According to r2SCAN + transition-state theory with a kT/h prefactor, a Ga dangling bond with two As and one O back-bond near the Al2O3/cation-terminated In0.5Ga0.5As(001) interface (0.5 Å into the In0.5Ga0.5As from interface 1, the upper cation-terminated (001) face of In0.5Ga0.5As against Al2O3, total charge -1, reaction: Ga-H + H in a bond of the channel → bare Ga + H2) (remark: one path at one site in one model; the bonds that change differ from those named; not checked against measurements) has a log10(k_f/s⁻¹) with zero-point energy correction at 125 °C of 8.1, a log10(k_f/s⁻¹) with zero-point energy correction at 400 °C of 10.3, a common logarithm of the zero-point-corrected back-reaction rate in s⁻¹ at 125 °C of 9.3 and a common logarithm of the zero-point-corrected back-reaction rate in s⁻¹ at 400 °C of 11.0. At the HSE06 + transition-state theory with a kT/h prefactor level, regular network O atom close to the interface of amorphous Al2O3 on amorphous InGaZnO4 (6.4 Å into the amorphous InGaZnO4 from interface 1, total charge +1, reaction: among the atoms of O-H, a step that breaks In-O, Zn-O and O-H and forms Zn-O and O-H) (remark: one path at one site in one model; a more direct path may be much lower; not checked against measurements) shows a log10(k_f/s⁻¹) with zero-point energy correction at 125 °C of 4.9, a log10(k_f/s⁻¹) with zero-point energy correction at 400 °C of 8.4, a common logarithm of the zero-point-corrected back-reaction rate in s⁻¹ at 125 °C of 9.1 and a common logarithm of the zero-point-corrected back-reaction rate in s⁻¹ at 400 °C of 10.9. At the r2SCAN + transition-state theory with a kT/h prefactor level, a-HfO2/a-In3GaZn2O8 interface with a nearby oxygen vacancy (1.2 Å into the amorphous In3GaZn2O8 from interface 1, total charge +2, reaction: H in the O vacancy + H on a nearby anion → the vacancy + H2) (remark: one path at one site in one model; the H2 is bound to the site; not checked against measurements) shows a log10(k_f/s⁻¹) with zero-point energy correction at 125 °C of -16.6 and a log10(k_f/s⁻¹) with zero-point energy correction at 400 °C of -4.3. According to r2SCAN + transition-state theory with a kT/h prefactor, an O vacancy near the interface between monoclinic HfO2(001) and amorphous SiO2, HfO2 on top (1.5 Å into the monoclinic HfO2 from interface 1, total charge +1, reaction: H in the O vacancy → the vacancy + H on a nearby anion) (remark: one path at one site in one model; not checked against measurements) has a log10(k_f/s⁻¹) with zero-point energy correction at 125 °C of -17.3, a log10(k_f/s⁻¹) with zero-point energy correction at 400 °C of -4.7, a common logarithm of the zero-point-corrected back-reaction rate in s⁻¹ at 125 °C of 9.3 and a common logarithm of the zero-point-corrected back-reaction rate in s⁻¹ at 400 °C of 11.0. At the r2SCAN+rVV10 + transition-state theory with a kT/h prefactor level, a threefold-coordinated Si atom (O_3≡Si•) near the interface of SiO2 on Si(001) (model 4) (3.3 Å into the amorphous SiO2 from interface 1, total charge 0, reaction: Si• + H2 → Si-H + H) (remark: one path at one site in one model; the same calculation in HSE06 missed its lab check) shows a log10(k_f/s⁻¹) with zero-point energy correction at 125 °C of 7.8 and a log10(k_f/s⁻¹) with zero-point energy correction at 400 °C of 10.1. At the r2SCAN+rVV10 + transition-state theory with a kT/h prefactor level, trivalent Si center back-bonded to two Si atoms and one O atom near the interface of Si(001)/SiO2/HfO2 (0.6 Å into the Si from interface 1, the upper (001) face of Si against SiO2, total charge 0, reaction: Si-H + H2O → Si-OH + H2) (remark: one path at one site in one model; not checked against measurements) shows a log10(k_f/s⁻¹) with zero-point energy correction at 125 °C of -28.1 and a log10(k_f/s⁻¹) with zero-point energy correction at 400 °C of -11.1. At the RPBE + transition-state theory with a kT/h prefactor level, regular aluminum-oxygen bond near the interface of amorphous Al2O3 on amorphous InGa3Zn2O8 (0.1 Å into the amorphous InGa3Zn2O8 from interface 1, total charge 0, reaction: among the atoms of Al-O + H2, a step that breaks In-O and H-H and forms In-H, Zn-O and O-H) (remark: one path at one site in one model; a more direct path may be much lower; not checked against measurements) shows a log10(k_f/s⁻¹) with zero-point energy correction at 125 °C of 2.0 and a log10(k_f/s⁻¹) with zero-point energy correction at 400 °C of 6.7. According to HSE06 + transition-state theory with a kT/h prefactor, a-SiO2/a-InGaZnO4 interface with a nearby oxygen vacancy (0.3 Å into the amorphous SiO2 from interface 1, total charge 0, reaction: the O vacancy + H2 → 2 H on its cations) (remark: one path at one site in one model; may include a change elsewhere in the stack; not checked against measurements) has a log10(k_f/s⁻¹) with zero-point energy correction at 125 °C of -1.9, a log10(k_f/s⁻¹) with zero-point energy correction at 400 °C of 4.4, a common logarithm of the zero-point-corrected back-reaction rate in s⁻¹ at 125 °C of -15.0 and a common logarithm of the zero-point-corrected back-reaction rate in s⁻¹ at 400 °C of -3.4. According to HSE06 + transition-state theory with a kT/h prefactor, an oxygen vacancy (V_O) in the vicinity of the β-Ga2O3(-201)/amorphous Al2O3 interface (5.0 Å into the amorphous Al2O3 from interface 1, total charge +1, reaction: H in the O vacancy → the vacancy + H on a nearby anion) (remark: one path at one site in one model; the reactants have a lower arrangement; not checked against measurements) has a log10(k_f/s⁻¹) with zero-point energy correction at 125 °C of -20.2 and a log10(k_f/s⁻¹) with zero-point energy correction at 400 °C of -6.4. At the RPBE + transition-state theory with a kT/h prefactor level, regular gallium-oxygen bond near the interface of amorphous Al2O3 on amorphous InGaZn4O7 (0.3 Å into the amorphous InGaZn4O7 from interface 1, total charge 0, reaction: Ga-O + H2 → Ga-H + H-O) (remark: one path at one site in one model; an end point may not be fully relaxed; not checked against measurements) shows a log10(k_f/s⁻¹) with zero-point energy correction at 125 °C of 3.0 and a log10(k_f/s⁻¹) with zero-point energy correction at 400 °C of 7.3. According to HSE06 + transition-state theory with a kT/h prefactor, a regular O atom near the amorphous Al2O3/bixbyite In2O3(001) interface (5.2 Å into the amorphous Al2O3 from interface 1, total charge +1, reaction: among the atoms of O-H, a step that breaks Al-O, Al-O and O-H and forms In-O, Al-O, Al-O, Al-O and O-H) (remark: one path at one site in one model; a more direct path may be much lower; not checked against measurements) has a log10(k_f/s⁻¹) with zero-point energy correction at 125 °C of 4.8, a log10(k_f/s⁻¹) with zero-point energy correction at 400 °C of 8.3, a common logarithm of the zero-point-corrected back-reaction rate in s⁻¹ at 125 °C of -2.8 and a common logarithm of the zero-point-corrected back-reaction rate in s⁻¹ at 400 °C of 3.8. At the RPBE + transition-state theory with a kT/h prefactor level, regular hafnium-oxygen bond near the interface of amorphous HfO2 on amorphous In2O3 (1.5 Å into the amorphous HfO2 from interface 2, total charge 0, reaction: Hf-O + H2O → Hf-OH + H-O) (remark: one path at one site in one model; the bonds that change differ from those named; not checked against measurements) shows a log10(k_f/s⁻¹) with zero-point energy correction at 125 °C of 5.9, a log10(k_f/s⁻¹) with zero-point energy correction at 400 °C of 9.0, a common logarithm of the zero-point-corrected back-reaction rate in s⁻¹ at 125 °C of 7.8 and a common logarithm of the zero-point-corrected back-reaction rate in s⁻¹ at 400 °C of 10.1. According to r2SCAN + transition-state theory with a kT/h prefactor, a C DB backed by three Si atoms near the interface of SiO2 with the polar faces of 4H-SiC, interface model 4 (0.8 Å into the 4H-SiC from interface 2, the C face, (000-1), of 4H-SiC against SiO2, total charge 0, reaction: C• + H2 → C-H + H) (remark: one path at one site in one model; the same calculation in HSE06 missed its lab check) has a log10(k_f/s⁻¹) with zero-point energy correction at 125 °C of 6.8, a log10(k_f/s⁻¹) with zero-point energy correction at 400 °C of 9.5, a common logarithm of the zero-point-corrected back-reaction rate in s⁻¹ at 125 °C of 7.0 and a common logarithm of the zero-point-corrected back-reaction rate in s⁻¹ at 400 °C of 9.7. At the HSE06 + transition-state theory with a kT/h prefactor level, regular gallium-oxygen bond near the interface of amorphous Al2O3 on amorphous In3GaZn2O8 (0.4 Å into the amorphous Al2O3 from interface 1, total charge 0, reaction: Ga-O + H2O → Ga-OH + H-O) (remark: one path at one site in one model; not checked against measurements) shows a log10(k_f/s⁻¹) with zero-point energy correction at 125 °C of 3.2 and a log10(k_f/s⁻¹) with zero-point energy correction at 400 °C of 7.4. According to r2SCAN+rVV10 + transition-state theory with a kT/h prefactor, N_2O≡Si dangling bond near the Si(001)/Si2N2O interface (3.5 Å into the amorphous Si2N2O from interface 1, total charge 0, reaction: Si-H + H2O → Si-OH + H2) (remark: one path at one site in one model; not checked against measurements) has a log10(k_f/s⁻¹) with zero-point energy correction at 125 °C of -5.7, a log10(k_f/s⁻¹) with zero-point energy correction at 400 °C of 2.1, a common logarithm of the zero-point-corrected back-reaction rate in s⁻¹ at 125 °C of -8.6 and a common logarithm of the zero-point-corrected back-reaction rate in s⁻¹ at 400 °C of 0.4. According to HISS + transition-state theory with a kT/h prefactor, threefold-coordinated Si with back bonds to one Ge, one O and one Si near the interface of HfO2/SiO2 on Si-strained Si0.75Ge0.25(001) (0.6 Å into the Si0.75Ge0.25 from interface 1, the upper (001) face of Si0.75Ge0.25 against SiO2, total charge +1, reaction: Si-H + H on an anion → bare Si + H2) (remark: one path at one site in one model; the reactants have a lower arrangement; the same calculation in HSE06 missed its lab check) has a log10(k_f/s⁻¹) with zero-point energy correction at 125 °C of 10.1 and a log10(k_f/s⁻¹) with zero-point energy correction at 400 °C of 11.5. According to HSE06 + transition-state theory with a kT/h prefactor, a twofold-coordinated N with a dangling bond (bonded to two Si) near Si3N4/Al0.25Ga0.75N interfaces on polar Al0.25Ga0.75N faces (2.7 Å into the amorphous Si3N4 from interface 1, the metal face, (0001), of Al0.25Ga0.75N against Si3N4, total charge 0, reaction: N-H → bare N + H on a nearby anion) (remark: one path at one site in one model; not checked against measurements) has a log10(k_f/s⁻¹) with zero-point energy correction at 125 °C of 1.8 and a log10(k_f/s⁻¹) with zero-point energy correction at 400 °C of 6.6. According to HSE06 + transition-state theory with a kT/h prefactor, nitrogen vacancy near the Al2O3/Al0.25Ga0.75N(0001) interface (4.0 Å into the Al0.25Ga0.75N from interface 1, the Ga face, (0001), of Al0.25Ga0.75N against Al2O3, total charge +2, reaction: H in the N vacancy → the vacancy + H on a nearby anion) (remark: one path at one site in one model; not checked against measurements) has a log10(k_f/s⁻¹) with zero-point energy correction at 125 °C of -16.4 and a log10(k_f/s⁻¹) with zero-point energy correction at 400 °C of -4.2. At the RPBE + transition-state theory with a kT/h prefactor level, regular aluminum-oxygen bond near the interface of amorphous Al2O3 on amorphous SiO2 (0.6 Å into the amorphous Al2O3 from interface 1, total charge 0, reaction: Al-O + H2O → Al-OH + H-O) (remark: one path at one site in one model; the bonds that change differ from those named; an end point may not be fully relaxed; more than one step, with one saddle converged; not checked against measurements) shows a log10(k_f/s⁻¹) with zero-point energy correction at 125 °C of 0.0 and a log10(k_f/s⁻¹) with zero-point energy correction at 400 °C of 5.5. According to HSE06 + transition-state theory with a kT/h prefactor, a Si dangling bond (backed by two Si and one Ge, a centre of the Pb family) near the interface of SiO2 on Si0.75Ge0.25(001) coherently strained to Si (0.9 Å into the Si0.75Ge0.25 from interface 1, total charge 0, reaction: Si-Cl + H2O → Si-OH + HCl) (remark: one path at one site in one model; not checked against measurements) has a log10(k_f/s⁻¹) with zero-point energy correction at 125 °C of 5.0, a log10(k_f/s⁻¹) with zero-point energy correction at 400 °C of 8.4, a common logarithm of the zero-point-corrected back-reaction rate in s⁻¹ at 125 °C of 9.5 and a common logarithm of the zero-point-corrected back-reaction rate in s⁻¹ at 400 °C of 11.1. According to LC-ωPBE + transition-state theory with a kT/h prefactor, the •Si≡O3 defect near the interface of SiO2 on Si-strained Si0.5Ge0.5(001) (3.6 Å into the amorphous SiO2 from interface 2, total charge 0, reaction: Si• + H2 → Si-H + H) (remark: one path at one site in one model; the same calculation in HSE06 missed its lab check) has a log10(k_f/s⁻¹) with zero-point energy correction at 125 °C of 7.8, a log10(k_f/s⁻¹) with zero-point energy correction at 400 °C of 10.1, a common logarithm of the zero-point-corrected back-reaction rate in s⁻¹ at 125 °C of 10.3 and a common logarithm of the zero-point-corrected back-reaction rate in s⁻¹ at 400 °C of 11.6. At the HISS + transition-state theory with a kT/h prefactor level, an N-Ga3 dangling bond near the polar GaN/SiO2 interfaces (1.0 Å into the GaN from interface 2, the N face, (000-1), of GaN against SiO2, total charge 0, reaction: among the atoms of N-H + H′2, a step that breaks H-H and forms N-H and Si-H) (remark: one path at one site in one model; a more direct path may be much lower; not checked against measurements) shows a log10(k_f/s⁻¹) with zero-point energy correction at 125 °C of 2.0, a log10(k_f/s⁻¹) with zero-point energy correction at 400 °C of 6.7, a common logarithm of the zero-point-corrected back-reaction rate in s⁻¹ at 125 °C of 3.2 and a common logarithm of the zero-point-corrected back-reaction rate in s⁻¹ at 400 °C of 7.4. At the HISS + transition-state theory with a kT/h prefactor level, regular network O atom close to the interface of amorphous HfO2 on amorphous InGaZn4O7 (3.7 Å into the amorphous HfO2 from interface 1, total charge +1, reaction: O-H → H on another O, sought towards the channel's middle) (remark: one path at one site in one model; may include a change elsewhere in the stack; not checked against measurements) shows a log10(k_f/s⁻¹) with zero-point energy correction at 125 °C of 5.4, a log10(k_f/s⁻¹) with zero-point energy correction at 400 °C of 8.7, a common logarithm of the zero-point-corrected back-reaction rate in s⁻¹ at 125 °C of 11.0 and a common logarithm of the zero-point-corrected back-reaction rate in s⁻¹ at 400 °C of 12.0. At the HISS + transition-state theory with a kT/h prefactor level, a-La2O3/a-SiO2 interface with a nearby oxygen vacancy (3.1 Å into the amorphous La2O3 from interface 1, total charge +1, reaction: H in the O vacancy → the vacancy + H on a nearby anion) (remark: one path at one site in one model; a lower spin state wasn't relaxed; not checked against measurements) shows a log10(k_f/s⁻¹) with zero-point energy correction at 125 °C of -24.4 and a log10(k_f/s⁻¹) with zero-point energy correction at 400 °C of -8.9. At the r2SCAN+rVV10 + transition-state theory with a kT/h prefactor level, a regular Hf-O bond near the interface of amorphous HfO2 on amorphous InGa3Zn2O8 (1.6 Å into the amorphous HfO2 from interface 2, total charge 0, reaction: Hf-O + H2 → Hf-H + H-O) (remark: one path at one site in one model; not checked against measurements) shows a log10(k_f/s⁻¹) with zero-point energy correction at 125 °C of 2.1, a log10(k_f/s⁻¹) with zero-point energy correction at 400 °C of 6.7, a common logarithm of the zero-point-corrected back-reaction rate in s⁻¹ at 125 °C of 10.5 and a common logarithm of the zero-point-corrected back-reaction rate in s⁻¹ at 400 °C of 11.7. According to HSE06 + transition-state theory with a kT/h prefactor, an N-Ga3 dangling bond near the polar GaN/Si3N4 interfaces (0.9 Å into the GaN from interface 2, the N face, (000-1), of GaN against Si3N4, total charge 0, reaction: N-H → bare N + H on a nearby anion) (remark: one path at one site in one model; not checked against measurements) has a log10(k_f/s⁻¹) with zero-point energy correction at 125 °C of 8.6, a log10(k_f/s⁻¹) with zero-point energy correction at 400 °C of 10.6, a common logarithm of the zero-point-corrected back-reaction rate in s⁻¹ at 125 °C of 10.3 and a common logarithm of the zero-point-corrected back-reaction rate in s⁻¹ at 400 °C of 11.6. At the r2SCAN+rVV10 + transition-state theory with a kT/h prefactor level, a near-interface Ga dangling bond with three As back-bonds at HfO2/GaAs(110) (1.0 Å into the GaAs from interface 1, the upper (110) face of GaAs against HfO2, total charge 0, reaction: Ga• + H2 → Ga-H + H) (remark: one path at one site in one model; the H2 is bound to the site; the released atom ends up bonded, not free; not checked against measurements) shows a log10(k_f/s⁻¹) with zero-point energy correction at 125 °C of 5.1 and a log10(k_f/s⁻¹) with zero-point energy correction at 400 °C of 8.5. According to HISS + transition-state theory with a kT/h prefactor, an O vacancy near the interface in Hf0.5Zr0.5O2/SiO2/Si(001) (0.1 Å into the amorphous SiO2 from interface 2, the first interface of SiO2 with Hf0.5Zr0.5O2, total charge 0, reaction: the O vacancy + H2 → 2 H on its cations) (remark: one path at one site in one model; not checked against measurements) has a log10(k_f/s⁻¹) with zero-point energy correction at 125 °C of 7.1, a log10(k_f/s⁻¹) with zero-point energy correction at 400 °C of 9.7, a common logarithm of the zero-point-corrected back-reaction rate in s⁻¹ at 125 °C of -22.3 and a common logarithm of the zero-point-corrected back-reaction rate in s⁻¹ at 400 °C of -7.7. According to HISS + transition-state theory with a kT/h prefactor, a regular Si-O bond near the interface of orthorhombic Hf0.5Zr0.5O2(100) on amorphous SiO2 (0.6 Å into the amorphous SiO2 from interface 1, total charge 0, reaction: among the atoms of Si-O + HF, a step that breaks Hf-O, Hf-O, Si-O, Si-F and O-H and forms Hf-O, Hf-O, Si-F, Si-O and O-H) (remark: one path at one site in one model; a more direct path may be much lower; may include a change elsewhere in the stack; more than one step, with one saddle converged; not checked against measurements) has a log10(k_f/s⁻¹) with zero-point energy correction at 125 °C of -15.7, a log10(k_f/s⁻¹) with zero-point energy correction at 400 °C of -3.8, a common logarithm of the zero-point-corrected back-reaction rate in s⁻¹ at 125 °C of 10.5 and a common logarithm of the zero-point-corrected back-reaction rate in s⁻¹ at 400 °C of 11.7. At the HISS + transition-state theory with a kT/h prefactor level, near-interface trivalent germanium (two Ge back bonds, one O back bond), Al2O3 on Ge(001) (0.9 Å into the Ge from interface 1, the upper (001) face of Ge against Al2O3, total charge 0, reaction: Ge• + H2 → Ge-H + H) (remark: one path at one site in one model; the released atom ends up bonded, not free; not checked against measurements) shows a log10(k_f/s⁻¹) with zero-point energy correction at 125 °C of 3.4 and a log10(k_f/s⁻¹) with zero-point energy correction at 400 °C of 7.5. According to r2SCAN + transition-state theory with a kT/h prefactor, oxygen vacancy near the Al2O3/GaN(0001) interface (4.8 Å into the amorphous Al2O3 from interface 1, the Ga face, (0001), of GaN against Al2O3, total charge 0, reaction: the O vacancy + H2 → 2 H on its cations) (remark: one path at one site in one model; not checked against measurements) has a log10(k_f/s⁻¹) with zero-point energy correction at 125 °C of 1.2, a log10(k_f/s⁻¹) with zero-point energy correction at 400 °C of 6.2, a common logarithm of the zero-point-corrected back-reaction rate in s⁻¹ at 125 °C of -13.4 and a common logarithm of the zero-point-corrected back-reaction rate in s⁻¹ at 400 °C of -2.4. At the r2SCAN + transition-state theory with a kT/h prefactor level, an N-Ga3 dangling bond near the polar Al0.25Ga0.75N/SiO2 interfaces (0.9 Å into the Al0.25Ga0.75N from interface 2, the N face, (000-1), of Al0.25Ga0.75N against SiO2, total charge 0, reaction: N• + H2 → N-H + H) (remark: one path at one site in one model; a route with other bond changes is lower; a higher saddle may be missing; not checked against measurements) shows a log10(k_f/s⁻¹) with zero-point energy correction at 125 °C of -2.0, a log10(k_f/s⁻¹) with zero-point energy correction at 400 °C of 4.3, a common logarithm of the zero-point-corrected back-reaction rate in s⁻¹ at 125 °C of -5.7 and a common logarithm of the zero-point-corrected back-reaction rate in s⁻¹ at 400 °C of 2.1.